crystal; functional; remark; result
a single Zr adatom at a close-packed step of W(110); transition-state theory on r²SCAN+rVV10; "this method missed its lab check on barriers; the slab's magnetism may be an artefact"; "jump rate per path parallel to the step at its foot, 25 °C 300 s⁻¹; jump rate per path parallel to the step at its foot, 100 °C 30000 s⁻¹; jump rate per path parallel to the step at its foot, 250 °C 5.5e+06 s⁻¹; jump rate per path parallel to the step at its foot, 400 °C 9.9e+07 s⁻¹"
Re/Re(0001), single adatom at a B-type step; transition-state theory on r²SCAN+rVV10; this method missed its lab check on barriers; "jump rate per path parallel to the step at its foot, 25 °C 520 s⁻¹; jump rate per path parallel to the step at its foot, 100 °C 42000 s⁻¹; jump rate per path parallel to the step at its foot, 250 °C 6.2e+06 s⁻¹; jump rate per path parallel to the step at its foot, 400 °C 9.9e+07 s⁻¹"
a single Mo adatom at a B step (with a triangular microfacet) of fcc Co(111); transition-state theory on r²SCAN+rVV10 with RPBE's prefactor; "this method missed its lab check on barriers; the adatom is metastable, as it's lower once it enters or rearranges the surface; functionals disagree on its spin"; "jump rate per path parallel to the step at its foot, 25 °C 9.2e+09 s⁻¹; jump rate per path parallel to the step at its foot, 100 °C 2.4e+10 s⁻¹"
isolated Au adatom at the A step of stepped Ag(111) (square microfacet); transition-state theory on PBEsol with r²SCAN+rVV10's prefactor; the same calculation in r2SCAN+rVV10 missed its lab check on barriers; "jump rate per path parallel to the step at its foot, 25 °C 560000 s⁻¹; jump rate per path parallel to the step at its foot, 100 °C 1.2e+07 s⁻¹; jump rate per path parallel to the step at its foot, 250 °C 3.8e+08 s⁻¹; jump rate per path parallel to the step at its foot, 400 °C 2.6e+09 s⁻¹"
lone Pt adatom on stepped Rh(111) at the B step (triangular microfacet); transition-state theory on r²SCAN+rVV10 with PBEsol's prefactor; "this method missed its lab check on barriers; the slab's magnetism may be an artefact"; "jump rate per path parallel to the step at its foot, 25 °C 0.043 s⁻¹; jump rate per path parallel to the step at its foot, 100 °C 23 s⁻¹; jump rate per path parallel to the step at its foot, 250 °C 29000 s⁻¹; jump rate per path parallel to the step at its foot, 400 °C 1.5e+06 s⁻¹"
a single Bi adatom at an A step (with a square microfacet) of Pt(111); transition-state theory on PBEsol; the same calculation in r2SCAN+rVV10 missed its lab check on barriers; "jump rate per path parallel to the step at its foot, 25 °C 1500 s⁻¹; jump rate per path parallel to the step at its foot, 100 °C 100000 s⁻¹; jump rate per path parallel to the step at its foot, 250 °C 1.3e+07 s⁻¹; jump rate per path parallel to the step at its foot, 400 °C 1.8e+08 s⁻¹"
a single In adatom at an A step (with a square microfacet) of Cu(111); transition-state theory on PBEsol with r²SCAN+rVV10's prefactor; "the same calculation in r2SCAN+rVV10 missed its lab check on barriers; only a scale, as the barrier is under 3 kT"; jump rate per path parallel to the step at its foot, 400 °C 1.2e+11 s⁻¹
lone Pd adatom on stepped Al(111) at the B step (triangular microfacet); transition-state theory on RPBE with r²SCAN+rVV10's prefactor; "the same calculation in r2SCAN+rVV10 missed its lab check on barriers; the adatom is metastable, as it's lower once it enters or rearranges the surface"; "jump rate per path parallel to the step at its foot, 25 °C 2100 s⁻¹; jump rate per path parallel to the step at its foot, 100 °C 140000 s⁻¹; jump rate per path parallel to the step at its foot, 250 °C 1.7e+07 s⁻¹; jump rate per path parallel to the step at its foot, 400 °C 2.3e+08 s⁻¹"